* MoPd3Pt3 [P63/m]: DFT-r2SCAN density of states at the Fermi level with spin-orbit coupling 0.64 per eV per atom
* spinel ZnCr2Se4: DFT-r2SCAN Curie point temperature 86 K, TMF 193 K, Curie–Weiss θ 193 K, magnon energy bandwidth 56 meV [observed: Curie-Weiss temperature 115 K (spinel)]
* ScIrZn [P-62m]: DFT-r2SCAN unscreened Drude ħω_p 3.15 eV, minimum unscreened plasma energy over polarizations 2.98 eV, lowest-energy plasmon 12.59 eV, −ε′/ε″ (633 nm) 0.30, solar absorptance of an opaque sample 42 %, daylight transmittance of a 10 nm film 31 %
* C14H28CdN2O12S2 [P-1]: DFT-HSE06 calculated minimum direct energy gap 5.21 eV, calculated Eg (with SOC) 5.20 eV
* Pd6Si2B [P-62m]: DFT-r2SCAN average Pd Bader charge -0.25 e, average Si Bader charge 0.69 e, average B Bader charge 0.10 e
* γ-nickel: DFT-r2SCAN L* 87, CIELAB a* -2, CIE 1976 b* coordinate -2, colour coordinate C* (CIELAB) 3
* Mg2Al3TiS8 [R-3m]: DFT-r2SCAN bulk modulus divided by modulus of rigidity 2.63, longitudinal sound velocity 6.94 km s⁻¹, transverse sound velocity 3.49 km s⁻¹, mean acoustic wave velocity 3.91 km s⁻¹, Debye characteristic temperature 435 K, κph,min 1.1 W/mK
* NaBH4 (sodium tetrahydroborate) [Pnma]: DFT-r2SCAN average Na Bader charge 0.90 e, average B Bader charge 1.80 e, average H Bader charge -0.67 e